Calculated properties

When the band of the C-C stretch of CH3 bonded to C (mixed with the N-C stretch of CH3 bonded to N; the higher in wavenumber of 2 such; 2 modes per cell) at the reacting site after the step N-H* + Hf(NEtMe)4 → N-Hf(NEtMe)3* + HNEtMe on α-cristobalite SiO2(101) with 4.9 NH2 per nm² (1.6 nm² cell) is calculated with DFT (PBEsol) (remark: one of several forms of this termination; the product may have lower forms), the average length of the stretching bonds is 1.519 Å.
When the band of the antisymmetric Hf-O stretch of O bonded to C and two Hf (mixed with the symmetric Hf-O stretch of OH bonded to two Hf; one mode per cell) at the reacting site after the step O-H* + Hf(OMe)4 → O-Hf(OMe)3* + MeOH on hydroxylated monoclinic HfO2(-111), with 2.3 terminal OH and 2.3 bridging OH per nm² (1.3 nm² cell) is calculated with DFT (PBEsol) (remark: the product may have lower forms), the average length of the stretching bonds is 2.061 Å.
When the band of the C-H stretch of CH2 bonded to C and Ru (the higher in wavenumber of 2 such; one mode per cell) at the reacting site after the step Pt(MeCp)Me3 → C9H15Pt* + H* (Pt(MeCp)Me3 dissociates at a C-H bond of the ring's methyl) on Ru(0001) surface with a (2×2) overlayer of O in hcp hollows at 0.25 ML coverage (cell area 1.0 nm²) is calculated with rev-vdW-DF2 (remark: the product may have lower forms), the average length of the stretching bonds is 1.103 Å.
When the band of the symmetric Si-O stretch of O bonded to C and Si (mixed with the motion of the slab's own bonds; the lower in wavenumber of 2 such; one mode per cell) at the reacting site after the step N-H* + Si(nPr)(OMe)3 → N-Si(nPr)(OMe)2* + MeOH on β-Si$_3$N$_4$(0001) with 6.0 NH$_2$/nm² and 6.0 NH/nm² (cell area 1.5 nm²) is calculated with rev-vdW-DF2 (remark: the product may have lower forms), the average length of the stretching bonds is 1.668 Å.
We ran r2SCAN+rVV10 on the band of the Ge-H stretch of GeH bonded to three Si (one mode per cell) at the reacting site after the step H2O(g) → OH* + H* (at neighbouring atoms of two dimers in one row (bare Ge and bare Ge)) on bare Si(001)-2×1 (cell area 2.4 nm²) (remark: the product may have lower forms) and found that its average length of the stretching bonds is 1.533 Å and its bond-parallel Cartesian force constant k$_∥$ between the two bonded atoms is 15.6 eV/Å².
We ran r2SCAN+rVV10 on the band of the Al-O stretch of O bonded to Al, In and Zn (mixed with the Zn-O stretch of O bonded to Al, In and Zn; the higher in wavenumber of 2 such; one mode per cell) at the reacting site after the step O-H* + O-AlCl2* → (O)2AlCl* + HCl (earlier: AlCl3 monomer binds at O-H and loses Cl as HCl) on amorphous InGaZnO$_4$ surface model (OH coverage = 6.9 nm⁻²) (cell area 1.2 nm²) (remark: one small patch, and a learned potential made the glass; other bonds also changed, which the equation doesn't show; the product may have lower forms) and found that its average length of the stretching bonds is 1.802 Å, its bond-parallel Cartesian force constant k$_∥$ between the two bonded atoms is 11.4 eV/Å² and its relative weight of the specified vibration in the band is 42 %.
We ran r2SCAN+rVV10 on the band of the O-H stretch of OH bonded to two Al (the higher in wavenumber of 2 such; 2 modes per cell) at the reacting site before the step O-H* + RuCp2 → O-Ru(C5H5)* + CpH on hydroxylated α-Al2O3(0001), with 15.3 bridging OH per nm² (1.4 nm² cell) and found that its average length of the stretching bonds is 0.957 Å and its bond-parallel Cartesian force constant k$_∥$ between the two bonded atoms is 51.1 eV/Å².
When the band of the symmetric C-H stretch of CH3 bonded to Al (one mode per cell) at the reacting site after the step SiMe3* → SiMe2* + Me* (earlier: SiMe3(NMe2) dissociates at its bond to NMe2) on Al(111) with no preadsorbed species (cell area 1.1 nm²) is calculated with r2SCAN+rVV10 (remark: the product may have lower forms), the average length of the stretching bonds is 1.097 Å and the bond-parallel Cartesian force constant k$_∥$ between the two bonded atoms is 29.5 eV/Å².